Computed values

Task: estimate the transition-state theory on r2SCAN+rVV10 (no better than guessing on published processes) result for the initial uptake of GeCl4 with no inhibitor on bare Si(100), with buckled dimers (p(2×2)) versus methylated amorphous SiO2 (a model of SiOCH), with 2.8 Si-CH3 and 1.4 OH per nm² (at 10 Pa precursor) (remark: this method missed its lab check on sticking probabilities; first steps on ideal surfaces, not a film's selectivity; one patch of a glass that a learned potential made; the slab may have a lower form; this approach missed its lab check on selectivity; uptake on bare Si may be too low).
Answer: log10 of the ratio of the uptake rate on bare Si to that on SiOCH at 400 °C 7.5, log10 of the ratio of the uptake rate on bare Si to that on SiOCH at 500 °C 6.7 and log10 of the ratio of the uptake rate on bare Si to that on SiOCH at 600 °C 6.0